{"formula": "gas-phase ligand-exchange TS for WF6 + Ga(CH3)3 → W(CH3)F5 + Ga(CH3)2F", "case": "reaction path with 2S+1 = 1", "xc": "ωB97X-V", "W-F distance (breaking bond) [Å]": 1.93, "W-F Mayer bond order (breaking bond)": 0.78, "Ga-C distance (breaking bond) [Å]": 2.05, "Ga-C Mayer bond order (breaking bond)": 0.75, "W-C distance (forming bond) [Å]": 2.88, "W-C Mayer bond order (forming bond)": 0.34}
{"formula": "indium(III) phosphide", "sg": "F-43m", "case": "C_In at the In core of the 90° Shockley partial dislocation, Burgers vector 1/6⟨112⟩, line along ⟨110⟩, glide plane (111), core structure: glide set, with the double-period reconstruction, one defect per 16.7 Å of line", "xc": "HSE06 on r²SCAN geometries", "remark": "the same calculation in r2SCAN missed its lab check in Si; the core shifts or is rebuilt, so it depends on the defects' spacing; includes the potential of a charged line, which depends on the cell", "binding energy to the dislocation (positive if they attract, Fermi level 0.82 eV above the valence band) [eV]": 1.58, "binding energy to the dislocation (positive if they attract, Fermi level 1.35 eV above the valence band) [eV]": 1.48}
{"formula": "wurtzite gallium(III) nitride", "sg": "P6_3mc", "case": "Nb atom occupying a Ga lattice site, lowest-energy configuration for each charge state", "xc": "HSE06", "remark": "not checked against measurements", "relaxation volume (charge +1, Fermi level at the valence band top) [Å³]": 5.9, "relaxation volume (charge +1, Fermi level at the conduction band bottom) [Å³]": 12.0, "slope of the formation energy with tensile biaxial strain in the (001) plane (charge +1, Fermi level at the valence band top) [meV/%]": -178, "slope of the formation energy with tensile strain under uniaxial stress along [100] (charge +1, Fermi level at the valence band top, minimum over orientations) [meV/%]": -68, "slope of the formation energy with tensile strain under uniaxial stress along [100] (charge +1, Fermi level at the valence band top, maximum over orientations) [meV/%]": -44}
{"formula": "Al7BN8", "sg": "Cm", "case": "Ce atom occupying a B lattice site, atomically ordered alloy", "xc": "r²SCAN with HSE06 band edges", "remark": "such peaks were too low in GaN; not checked against measurements", "emission peak if radiative (hole capture at charge 0) [eV]": 1.97}
{"formula": "extra Rh atom in amorphous SiO2 with one OH group per six Si", "case": "EF = Eg/2 above the VBM", "xc": "r2SCAN", "remark": "not checked against measurements; the glass is a bond-switching model", "most stable charge state [e]": 1}
{"formula": "the gas-phase protolysis W(CH3)5F + HF → W(CH3)4F2 + CH4", "xc": "ωB97X-D3(BJ)", "W-C distance (reacting bond in the first reactant) [Å]": 2.13, "W-C Mayer bond order (reacting bond in the first reactant)": 1.07, "Hirshfeld charge on the W in the first reactant [e]": 0.69, "H-F distance (reacting bond in the second reactant) [Å]": 0.93, "H-F Mayer bond order (reacting bond in the second reactant)": 0.97}
{"formula": "SiH3N(CH3)2 adsorbed on Si-terminated NbSi2(10-12) precovered with 13.7 Si per nm²", "case": "1.53 nm² cell", "xc": "r²SCAN+rVV10//rev-vdW-DF2", "remark": "the same calculation in rev-vdW-DF2 missed its lab check on clean surfaces; the surface itself rearranges; an adsorbed state may be short-lived; it may split as it lands; the layer has a lower arrangement that the search missed; it binds differently on the clean surface", "change in adsorption energy from the clean surface (positive if weaker) [eV]": 0.72}
{"formula": "gas-phase dissociative electron attachment e⁻ + PMe2(tBu) → PMe(tBu) + CH3⁻", "xc": "r²SCAN-D4//ωB97X-D3(BJ)", "remark": "not checked against measurements", "thermochemical threshold energy at 0 K [eV]": 2.95}
{"formula": "MgF2", "sg": "P42/mnm", "case": "rutile-type structure, in shear on (110) along [001], other stresses relaxed", "xc": "PBEsol", "remark": "not checked against measurements", "engineering shear strain at the peak stress [%]": 24.5}
{"formula": "interstitial O near the Si(001)/HfSiO4 interface", "case": "7.1 Å into the amorphous HfSiO4 from interface 2, the lower (001) face of Si against HfSiO4, bonded to 1 Hf + 1 O at charge 0, bonded to 1 Hf + 1 Si at charge -2", "xc": "HISS", "remark": "one site in one model; one charge is only metastable; the same calculation in HSE06 missed its lab check", "transition level above valence band of Si (0/-2) [eV]": -1.38}
{"formula": "transition state of the gas-phase ligand exchange Sn(CH3)4 + Si(CH3)3(N(CH3)2) → Sn(N(CH3)2)(CH3)3 + Si(CH3)4", "case": "reaction path with 2S+1 = 1", "xc": "ωB97X-D3(BJ)", "Sn-C distance (breaking bond) [Å]": 2.60, "Sn-C Mayer bond order (breaking bond)": 0.38, "Si-N distance (breaking bond) [Å]": 1.89, "Si-N Mayer bond order (breaking bond)": 0.67, "Sn-N distance (forming bond) [Å]": 2.18, "Sn-N Mayer bond order (forming bond)": 0.49}
{"formula": "amorphous In-Zn-O with In:Zn = 1:2", "case": "Zn atom (bonded to 3 O and 1 H; to 4 O without the defect; 1.63 Å from the defect) at an O vacancy holding one H (charge -1; as H on metal; the missing O was bonded to 3 Zn; nearest metals Zn at 1.7 Å, Zn at 1.7 Å, Zn at 2.8 Å, Zn at 3.1 Å and In at 3.1 Å)", "xc": "HSE06 on r²SCAN geometries", "remark": "such values missed their lab check; a learned potential made the glass; it may ionize in a larger cell; metals trap two of the electrons, and in HSE06 such forms are almost never as stable as charge +1; includes a lasting rearrangement of the glass", "quadrupole coupling C_Q of ⁶⁷Zn [MHz]": 10.1}
{"formula": "hafnium orthosilicate", "sg": "I4_1/amd", "case": "F–N defect pair (F(O)–N(O)), charge +1, spin 1/2, about Cs symmetry, nucleus: F with 1 Si at 1.66 Å and 2 Hf at 2.31 to 2.61 Å, part of the defect, 2.58 Å from the atom with the most spin", "xc": "HSE06", "remark": "in a test radical the isotropic part was over 25% off the all-electron value", "principal ¹⁹F hyperfine value (smallest in size) [MHz]": -10.4, "principal ¹⁹F hyperfine value (middle in size) [MHz]": -15.1, "principal ¹⁹F hyperfine value (largest in size) [MHz]": -18.5, "core-polarization part of the isotropic ¹⁹F hyperfine coupling [MHz]": -0.02}
{"formula": "gas-phase ligand exchange MoCp2Cl2 + Si2H6 → MoHCp2Cl + SiH3SiH2Cl", "xc": "PW6B95-D3(BJ)//ωB97X-D3(BJ)", "remark": "not checked against measurements", "activation enthalpy at 298 K (from separated reactants, singlet path) [kJ/mol]": 115.4}
{"formula": "amorphous In-Ga-O with In:Ga = 1:5", "case": "Ga atom (bonded to 4 O at 1.81 to 1.87 Å), quenched, defect-free, sample ID 4", "xc": "r2SCAN", "remark": "such values missed their lab check; a learned potential made the glass", "quadrupole coupling C_Q of ⁷¹Ga [MHz]": 10.1, "field-gradient asymmetry η": 0.80}
{"formula": "grain boundary diffusion of Hf along the Σ5 (210)[001] symmetric tilt grain boundary in fcc Ir", "xc": "PBEsol", "remark": "the same calculation in r2SCAN missed its lab check; may depend on the cell's width", "activation energy in the easiest direction minus the bulk's [eV]": -1.25, "activation energy in the easiest direction minus the bulk's, plus the segregation energy [eV]": -2.13}
{"formula": "hydroxylated (001) surface of monoclinic HfO2 with 7.6 bridging OH groups per nm²", "case": "band of the antisymmetric Hf-O stretch of O bonded to three Hf (the 3rd highest in wavenumber of 3 such; one mode per cell) at the reacting site after the step O-H* + O-HfCl3* → (O)2HfCl2* + HCl (earlier: HfCl4 binds at O-H and loses Cl as HCl; one surface proton had also moved), 1.1 nm² supercell", "xc": "r²SCAN+rVV10", "remark": "not checked against measurements; the product may have lower forms; less sure, as it couples to atoms that were held", "infrared intensity (per cell, field normal to the surface) [km/mol]": 1.2}
{"formula": "molybdenum phosphide", "sg": "P-6m2", "case": "nitrogen trapped by the molybdenum vacancy", "xc": "r²SCAN+rVV10 on rescaled r²SCAN geometries", "remark": "not checked against measurements", "log10 of the vacancies per host atom needed to trap half of the N (100 °C)": -14.2, "log10 of the vacancies per host atom needed to trap half of the N (400 °C)": -8.1, "log10 of the vacancies per host atom needed to trap half of the N (800 °C)": -5.3}
{"formula": "ZnSe (F-43m) with I on 1.56% of the Se sites (3.4×10²⁰ cm⁻³)", "case": "periodic array of neutral dopants, at the undoped r2SCAN lattice, no spin-orbit coupling", "xc": "LAK on r²SCAN geometries", "remark": "the same calculation in HSE06 missed its lab check", "Fermi level above the valence band edge [eV]": 3.126, "rise of the absorption edge [eV]": 0.878, "optical effective mass of the electrons [m_e]": 0.314, "unscreened plasma energy [eV]": 1.23}
{"formula": "near-interface O dangling bond back-bonded to two Hf for amorphous HfO2 on monolayer MoS2", "case": "1.2 Å into the amorphous HfO2 from interface 1, total charge 0, reaction: O-H → bare O + H on a nearby anion", "xc": "r²SCAN+rVV10", "remark": "one path at one site in one model; not checked against measurements", "forward barrier [eV]": 0.93, "reverse barrier [eV]": 0.16, "reaction energy (final less initial state) [eV]": 0.77}
{"formula": "Si-H cleavage reaction between F⁻(aq) and the SiH(GeH3)(OH)-H cluster model of SiGe", "case": "3 additional explicit H₂O, etchant at 1 mol L⁻¹, associative reaction path", "xc": "ωB97M-V/SMD//B3LYP-D4", "remark": "this method missed its lab check; no saddle was found, so a constrained structure stands in for it", "electronic energy of the first transition state relative to the separated reactants (Si-F forms) [kJ/mol]": -17.3, "electronic energy of the second transition state relative to the separated reactants (Si-H breaks) [kJ/mol]": 21.9}
{"formula": "α-aluminium oxide", "case": "La–Si defect pair (La(Al)–Si(Al)), charge 0, spin 1/2, about C1 symmetry, nucleus: Si with 3 O at 1.69 to 1.72 Å, part of the defect and with the most spin", "xc": "r²SCAN on HSE06 geometries", "remark": "this charge is never the stable one", "net spin on the atom (in its Voronoi cell) [electrons]": 0.507}
{"formula": "clean Cu(110)", "case": "band of the symmetric Cu-N stretch of N bonded to two C and two Cu (mixed with the motion of the slab's own bonds; one mode per cell) at the reacting site after the step SiMe3(NMe2) → SiMe3* + NMe2*, 1.1 nm² supercell", "xc": "r²SCAN+rVV10", "remark": "such values missed their lab check in r2SCAN+rVV10; the product may have lower forms", "harmonic wavenumber [cm-1]": 305, "harmonic wavenumber with D in place of H [cm-1]": 280}
{"formula": "tantalum hemicarbide", "sg": "P-3m1", "case": "migration of the O interstitial, at the energy maximum along the (001) in-plane migration path, 3 Ta and 1 C around O", "xc": "r2SCAN", "shortest O-Ta distance [Å]": 1.92, "shortest O-C distance [Å]": 2.48, "distance of O from the nearest ideal Ta site [Å]": 1.75, "length of O's hop [Å]": 1.88}
{"formula": "zinc blende Ge0.5Si0.5", "sg": "F-43m", "case": "B in an interstitial position, ordered structure, +1 charge state", "xc": "HSE06 (partly with r²SCAN force constants) + T-matrix", "remark": "not checked against measurements; from a small supercell, whose images affect the defect strongly; the real, disordered material conducts heat much less well", "lowest resonant phonon-scattering frequency (sharp or broad, from the scattering phase shifts) [THz]": 3.7}
{"formula": "Ge(100)-(2×1), with one Cl on each dimer atom, after replacing 6.3 Cl per nm² by F", "case": "removal of one surface atom as GeF4(g), 1.28 nm² cell", "xc": "RPBE//r²SCAN+rVV10", "remark": "not checked against measurements; an upper bound", "removal energy (at the easiest site found, with any ligands taken from the surface) [eV]": 2.51}
{"formula": "wurtzite BeO", "sg": "P63mc", "case": "vacancy of Be next to a vacancy of Be, in its lowest form at each charge", "xc": "DD-r²SCAN", "remark": "not checked against measurements", "relaxation volume (charge -2, Fermi level at the valence band top) [Å³]": 7.0, "relaxation volume (charge -2, Fermi level at the conduction band bottom) [Å³]": -9.3, "slope of the formation energy with tensile biaxial strain in the (001) plane (charge -2, Fermi level at the valence band top) [meV/%]": -249, "slope of the formation energy with tensile strain under uniaxial stress along [100] (charge -2, Fermi level at the valence band top, minimum over orientations) [meV/%]": -104, "slope of the formation energy with tensile strain under uniaxial stress along [100] (charge -2, Fermi level at the valence band top, maximum over orientations) [meV/%]": -86}
{"formula": "the aqueous cleavage of the Zr-O bond of Zr(OH)3-OZr(OH)3 (a cluster model of ZrO2) by water", "case": "1 further explicit water, in pure water, hydrolysis", "xc": "r²SCAN-D4/SMD//B3LYP-D4", "remark": "this method missed its lab check; includes the metal's uptake of water; the metal may hold too few waters; forms with a further bridge, which can be much lower, were left out", "Gibbs energy of the reactant complex relative to the separated reactants (25 °C) [kJ/mol]": -33.4, "Gibbs energy of the transition state relative to the separated reactants (Zr-O breaks, 25 °C) [kJ/mol]": 15.8, "Gibbs energy of the product complex relative to the separated reactants (25 °C) [kJ/mol]": 12.9}
{"formula": "Ti2N", "sg": "P42/mnm", "case": "P trapped at a vacancy of N", "xc": "RPBE on rescaled r²SCAN geometries", "remark": "not checked against measurements; the lowest interstitial has a host atom off its site, which may take a high barrier to reach; in the undisturbed crystal it would dissolve less, bind to vacancies more strongly and perhaps move faster", "log10 of the vacancies per host atom needed to trap half of the P (100 °C)": -25.0, "log10 of the vacancies per host atom needed to trap half of the P (400 °C)": -13.7, "log10 of the vacancies per host atom needed to trap half of the P (800 °C)": -8.4}
{"formula": "(111) surface of TiN with a full NH overlayer where the next nitrogen layer would lie", "case": "Al atom (bonded to 3 C, and to N of the surface) of intact adsorbed AlMe3, θ = 1.08 nm⁻²", "xc": "RPBE ΔSCF on r²SCAN+rVV10 geometries", "remark": "its lab check passed, but had no case like this; an idealized termination; its calibration, in a metal, may not carry over; the hole is probably overscreened in this small cell", "core-level Al 2p3/2 binding energy (from the Fermi level, calibrated to one measured line) [eV]": 72.62}
{"formula": "rutile (titania)", "case": "Rh atom occupying a Ti lattice site, charge 0, spin 1/2, about C2h symmetry, nucleus: O with 1 Rh at 1.95 Å and 2 Ti at 1.98 to 1.99 Å, 1.95 Å from the atom with the most spin, mean of 2 alike", "xc": "r²SCAN on HSE06 geometries", "quadrupole coupling eQVzz/h of ¹⁷O [MHz]": -4.16, "net spin on the atom (in its Voronoi cell) [electrons]": 0.101}
{"formula": "clean Ta(110)", "case": "surface Ta atom (bonded to H and 10 Ta, and to P of the adsorbate; 0.1 Å above the adsorbate-free surface's top heavy atom; Ta-Ta 2.86 to 3.31 Å, Ta-adsorbate P 2.61 Å) beside reacted PH3 (split into P (on Ta) and 3 × H (on Ta)), θ = 0.81 nm⁻²", "xc": "PBEsol ΔSCF on r²SCAN+rVV10 geometries", "remark": "its lab check passed, but had no case like this; other products may be lower", "core-level Ta 4f7/2 binding energy (from the Fermi level, calibrated to one measured line) [eV]": 22.14, "core-level Ta 4f7/2 binding-energy shift (relative to the substrate's own line) [eV]": 0.57}